Computed values

Cu2TiTa3O11 (Cc) by r2SCAN+U => shear modulus 68 GPa, Young's modulus 181 GPa
V3Si2N6 (R3m) by r2SCAN meta-GGA => shear modulus 80 GPa, Young's modulus 196 GPa